Calculations on Ag$_2$VAsO$_6$ [P-1] with r2SCAN yield an enthalpy of formation of -1.42 eV/atom. Calculations on Ti$_3$RhPt$_2$ [P4/mmm] with PET-OMat-S (machine-learned potential) yield an enthalpy of formation of -0.84 eV/atom. Calculations on ZnFeP2O7 [P1] with r2SCAN yield an enthalpy of formation of -2.12 eV/atom. Calculations on MgSn4Se5 [C2/m] with SevenNet-l3i5 (machine-learned potential) yield an enthalpy of formation of -0.57 eV/atom. When RhF3 (R-3c) is measured, the formation enthalpy is -143.6 kcal/mol (298 K). With RPA@r²SCAN, we obtain for RhF3 [R-3c] an enthalpy of formation of -1.57 eV/atom. Calculations on RhAl$_3$ [P6$_3$/mmc] with PBEsol yield an enthalpy of formation of -0.64 eV/atom. With r²SCAN+SOC, we obtain for Ta$_2$W$_5$ [R-3m] an enthalpy of formation of -0.09 eV/atom. Calculations on Mg4SnTe5 [Immm] with r2SCAN yield an enthalpy of formation of -0.82 eV/atom. Calculations on NbPd$_5$Zn [P4/mmm] with PET-OMat-S (machine-learned potential) yield an enthalpy of formation of -0.38 eV/atom. With r2SCAN, we obtain for NaAlS2 [R3m] an enthalpy of formation of -1.37 eV/atom. Calculations on Mg$_4$Ag$_3$In [P4/mmm] with vdW-DF-C09 yield an enthalpy of formation of -0.20 eV/atom. With BEEF-vdW, we obtain for SrGeSO$_6$ [P312] an enthalpy of formation of -1.67 eV/atom.